Task: estimate the r²SCAN result for an O atom (bonded to 2 In, 1 Ga and 1 Zn; 3.21 Å from the defect) at interstitial H (charge -1; as a hydroxyl; nearest metals Ga at 2.4 Å, Ga at 2.5 Å, Ga at 2.7 Å, In at 2.8 Å and Ga at 2.9 Å) in amorphous InGaZnO4 (remark: such values missed their lab check; a learned potential made the glass; it may ionize in a larger cell; metals trap two of the electrons, and in HSE06 such forms are almost never as stable as charge +1; the sign means little, as η is near 1).
Answer: ¹⁷O C_Q 2.08 MHz and η (EFG) 0.92